Computed values

We ran r2SCAN on BaAsF5 (space group Pbcm) and found that its incompressibility is 26 GPa.